formula & space group & system & method & remark & result \\
\hline
gas-phase dissociation SiH2Me → SiHMe + H & - & - & r2SCAN-D4//ωB97X-D3(BJ) & not checked against measurements & bond dissociation energy (BDE) at 0 K 3.13 eV \\
bare Cu(111) & - & tetraisopropoxohafnium adsorbed on a full inhibitor layer of aniline (bound by aniline → C6H6N* + ½ H2; 5.4 per nm²), 1.48 nm² cell & transition-state theory on optB88-vdW//r2SCAN+rVV10 & not checked against measurements; with estimated vibrations & log10[k$_{des}$,mol (s⁻¹)] at 150 °C 8.1; log10[k$_{des}$,mol (s⁻¹)] at 250 °C 10.3; log10[k$_{des}$,mol (s⁻¹)] at 350 °C 11.9 \\
gaseous 1,3-dimethylimidazol-2-ylidene (IMe) & - & N atom (bonded to 3 C; one of 2 alike), isolated gas-phase molecule & r2SCAN+rVV10 & - & shortest N–C bond length 1.36 Å; d$_{max}$(N–C) 1.45 Å \\
amorphous mixed oxide of indium, gallium and zinc in the atomic proportions 1:1:4 & - & O atom (bonded to 1 In and 3 Zn; 3.97 Å from the defect) at an O vacancy holding one H (charge -1; as H on metal; the missing O was bonded to 1 In, 1 Ga and 2 Zn; nearest metals Zn at 1.6 Å, In at 1.6 Å, Zn at 2.1 Å, Zn at 2.4 Å and Ga at 2.9 Å) & HSE06 on r2SCAN geometries & such values missed their lab check; a learned potential made the glass; it may ionize in a larger cell; metals trap two of the electrons, and in HSE06 such forms are almost never as stable as charge +1 & ¹⁷O quadrupole coupling constant (C_Q) 1.95 MHz \\
dissociation of adsorbed CH₃C(C)N into CH₂C(C)N* and H* on Al-terminated Al₃Ta(110) & - & - & rev-vdW-DF2 & - & d$_{TS}$(C-H), breaking bond 1.80 Å; TS imaginary mode frequency with a frozen slab (absolute value) 1051 cm⁻¹; net Bader charge of the adsorbate at the transition state -3.75 e; zero-point energy correction to the forward activation energy -0.19 eV \\
amorphous InGaZnO$_4$ with a surface OH concentration of 6.9 per nm² & - & reaction O-Mg(C5H5)* + H2O → O-Mg(OH)* + CpH (co-reactant's ligand exchange; following O-H* + MgCp2 → O-Mg(C5H5)* + CpH; the grafted Mg is bonded to one O and one OH of the surface), 1.16 nm² surface cell & r2SCAN+rVV10 & one patch of a glass that a learned potential made & change in activation energy on including ZPE, with the adsorbed state as the initial state -0.13 eV; zero-point energy correction to the transition-state energy relative to the separated reactants -0.02 eV; zero-point energy correction to the adsorption energy before reaction 0.11 eV; zero-point vibrational contribution to the energy of reaction, from isolated reactants to isolated products 0.03 eV \\
Rh & Fm-3m & substitutional As & RPBE + defect scattering theory & - & dilute-limit defect resistivity per at.% 3.87 μΩ cm per at.% \\
rutile-type TiO$_2$ with 1 In and 1 Sb substituted on the Ti sublattice per 8-formula-unit cell & - & stress-free Cm structure, most stable atomic arrangement found & r2SCAN+rVV10 & not checked against measurements & average length of the bonds to titanium 1.953 Å; d$_{min}$ of Ti bonds 1.865 Å; ECN of Ti 5.7; maximum Ti displacement from the ideal position 0.16 Å; average length of the bonds to antimony 1.982 Å; d$_{min}$ of Sb bonds 1.969 Å \\
clean Mo(110) surface & - & surface Mo atom (bonded to 10 Mo, and to O of the adsorbate; level with the adsorbate-free surface's top heavy atom; one of 2 alike) beside reacted MeOH (split into CH3O (on Mo) and H (on Mo)), coverage = 0.89/nm2 & PBEsol ΔSCF on r2SCAN+rVV10 geometries & other products may be lower & Mo 3d5/2 binding energy (referenced to the Fermi level, calibrated to one measured line) 227.81 eV; Mo 3d5/2 core-level shift with respect to the substrate line -0.09 eV \\
wurtzite-structure Al$_{0.83}$Sc$_{0.17}$N with 12.5% anion-site occupancy by oxygen and 4.17% charge-compensating metal-site vacancies & - & zero pressure, one Al$_{38}$Sc$_8$N$_{42}$O$_6$ SQS, single-domain state & r2SCAN+rVV10 & not checked against measurements & piezoelectric tensor element e33 2.22 C/m²; piezoelectric tensor element e31 -0.81 C/m²; piezoelectric tensor element e15 -0.28 C/m²; effective piezoelectric stress coefficient e$_{31}$,f of a clamped film -1.89 C/m² \\
ZrSi$_2$ & Cmcm & r²SCAN meta-GGA geometry, axes labelled b, a, c from longest to shortest & PBEsol + Boltzmann transport with a constant mean free path & not checked against measurements & [ρ(B) − ρ(0)]/ρ(0) (orbital, B ⊥ J, mean of three axes, Bλ = 100 T nm) 1.5 %; [ρ(B) − ρ(0)]/ρ(0) (orbital, B ⊥ J, mean of three axes, Bλ = 1000 T nm) 48 %; orbital LMR at B × MFP = 100 T nm (mean of three axes) 0.90 %; orbital LMR at B × MFP = 1000 T nm (mean of three axes) 27 % \\
isolated neutral Kr–Re atom pair & - & lowest electronic state found, head-on collision, vs. center-of-mass energy & scalar-relativistic CCSD(T) & not checked against measurements; lacks spin-orbit coupling, which matters here & minimum approach distance at an energy of 1 eV 2.559 Å; minimum approach distance at an energy of 3 eV 2.153 Å; minimum approach distance at an energy of 10 eV 1.790 Å; minimum approach distance at an energy of 30 eV 1.489 Å; minimum approach distance at an energy of 100 eV 1.188 Å \\
α-cristobalite SiO$_2$(101) surface with 4.9 single silanol groups per nm² & - & Hf atom (in C8H21HfO4; bonded to 4 O, and to 2 O of the surface) of reacted Hf(OEt)4 (turned into C8H21HfO4 (with H from the slab, on O)), coverage = 0.61/nm2 & PBEsol ΔSCF on r2SCAN+rVV10 geometries & its lab check passed, but had no case like this; its calibration, in a metal, may not carry over; other products may be lower; less sure for a transition metal in a compound & Hf 4f7/2 XPS peak position on a binding-energy scale zeroed at the adsorbate-free surface's vacuum level and calibrated with one measured line 21.02 eV \\
gas-phase reaction e + GeF$_2$Cl$_2$ → GeF$_2$Cl + Cl⁺ + 2e & - & - & CCSD(T)//ωB97X-D3(BJ) & not checked against measurements & thermodynamic threshold (T = 0 K) 16.90 eV \\
amorphous ternary oxide containing indium and gallium in a mole ratio of 3 to 1 & - & In atom (bonded to 6 O; to 5 O without the defect; 3.70 Å from the defect) at an O vacancy holding one H (charge +1; as H on metal; the missing O was bonded to 3 In and 1 Ga; nearest metals In at 2.1 Å, In at 2.4 Å, In at 2.5 Å, Ga at 3.2 Å and Ga at 3.4 Å) & HSE06 on r2SCAN geometries & such values missed their lab check, which had only other elements; a learned potential made the glass; includes a lasting rearrangement of the glass & ¹¹⁵In quadrupolar coupling constant C_Q 250 MHz \\
gas-phase reaction BaMe2 → BaMe + Me & - & - & a collision-limit estimate on ωB97M-V//PBE0-D3(BJ) & not checked against measurements & log10(k∞,max/s⁻¹) at 200 °C -6.7; log10(k∞,max/s⁻¹) at 300 °C -2.7; log10(k∞,max/s⁻¹) at 400 °C 0.1 \\
hexagonal wurtzite ZnO(0001) surface hydroxylated with 5.6 bridge-bonded OH per nm² & - & reaction O-ZnEt* + OH → O-Zn(OH)* + Et (ligand's substitution by a radical; following O-H* + ZnEt2 → O-ZnEt* + C2H6; the grafted Zn is bonded to one O and one OH of the surface), 1.08 nm² surface cell & HSE06-D3(BJ)//r2SCAN+rVV10 & not checked against measurements; the polar slab has an unscreened field; the surface has already gained unpaired spins & reactant adsorption energy (negative if bound) -2.05 eV \\
CH$_2$NCH(ads) → CH$_2$NC(ads) + H(ads) on NiSi(111) with mixed Ni/Si termination & - & - & rev-vdW-DF2 & this method missed its lab check & activation energy from the adsorbed reactant 1.09 eV \\
one Mn adatom on free-standing graphene containing a V3 triple vacancy & - & at the relaxed adatom position & r2SCAN+rVV10 & - & QTAIM charge of Mn 1.30 e; Hirshfeld atomic spin moment, Mn 3.65 μB; total spin magnetic moment 3 μB; shortest Mn–C distance d$_{min}$ 1.87 Å \\
one phosphorus atom incorporated on the aluminum sublattice of RuAl at 2.1 Å below the Al/Ru-terminated (110) face & - & - & BEEF-vdW on rescaled rev-vdW-DF2 geometries & the same calculation in rev-vdW-DF2 missed its lab check on pure metals & substitutional impurity formation energy (μ_P set by gaseous PH$_3$ minus 3/2 H$_2$, μ_Al by bulk solid Al) -0.20 eV; energy of segregation from the corresponding site 4.2 Å deep to this site (negative if favorable) 0.01 eV \\
interstitial H in amorphous In-Ga oxide (In:Ga = 1:2) & - & charge -1, with H bonded to Ga at 1.69 Å, In at 1.91 Å, and 2.41 Å from the nearest O & DFT-r2SCAN & a learned potential made the glass; this method's wavenumbers just missed their lab check & highest H vibrational frequency in the harmonic approximation 1668 cm⁻¹; Bader atomic charge of H -0.47 e \\
CH$_3$C(CH$_3$)CH$_3$ adsorbed on Ru/Si-terminated CsCl-type RuSi(110) & - & - & rev-vdW-DF2 & - & nearest-neighbour C_ads–Si_surf distance 1.98 Å; C-C bond length of the adsorbed species 1.53 Å \\
amorphous ternary oxide containing gallium and zinc in a mole ratio of 2 to 1 & - & O atom (bonded to 4 Ga; 3.21 Å from the defect) at interstitial H (charge +1; as a hydroxyl; nearest metals Ga at 2.4 Å, Zn at 2.5 Å, Zn at 2.5 Å, Ga at 2.7 Å and Ga at 2.8 Å) & DFT-r2SCAN & not checked against measurements; a learned potential made the glass; without the cell's charged background, about 0.2 eV higher per unit of positive charge; with the core hole its sign may differ & initial-state contribution to the O 1s binding energy shift from the average over O atoms in the defect-free film 0.67 eV; initial-state contribution to the O 1s binding energy shift, referenced to the same atom with no defect present 0.18 eV \\
P21/c monoclinic phase of HfO$_2$ with Lu dopants on 3.12% of cation sites and Nb co-dopants on 3.12% & - & stress-free, Hf$_{30}$LuNbO$_{64}$ SQS supercell, one configuration & DFT-PBEsol & not checked against measurements & ΔE relative to the polar Pca2_1 phase -58.8 meV per formula unit \\